{"formula": "a-InGaZnO4 cooled at a rate of 270 × 10¹² K/s", "case": "O atom (bonded to 2 In and 1 Ga at 1.86 to 2.14 Å), defect-free, melt-quenched sample 7", "xc": "DFT (r2SCAN)", "remark": "such values missed their lab check; a learned potential made the glass", "electric quadrupole coupling constant C_Q of the O-17 nucleus [MHz]": 5.17, "electric field gradient asymmetry parameter": 0.28}